Computed values

r²SCAN on r²SCAN+rVV10 geometries gives a surface O atom (bonded to H and Si, and to B of the adsorbate; 3.3 Å below the adsorbate-free surface's top heavy atom) beside intact adsorbed BH3 on α-cristobalite SiO2(101) with 2.4 OSiMe3 and 2.4 OH per nm² (coverage 0.61 per nm²) (remark: one of several forms of this termination; at best metastable, as a reacted form is lower) an atoms-in-molecules (AIM) charge on O in the ground state of -1.49 e and a Bader charge of O with the core hole (hole charge included) of -1.03 e.

r²SCAN on r²SCAN+rVV10 geometries predicts that a surface O atom (bonded to Hf, and to Al of the adsorbate; 1.3 Å below the adsorbate-free surface's top heavy atom) beside the adsorbed product of the step O-H* + AlCl3 → O-AlCl2* + HCl on amorphous HfO<sub>2</sub> with 6.7 OH groups/nm² (surface coverage 0.84 nm⁻²) (remark: one small patch, and a learned potential made the glass; the product may have lower forms) has an atoms-in-molecules (AIM) charge on O in the ground state of -1.43 e and a Bader charge of O with the core hole (hole charge included) of -0.82 e.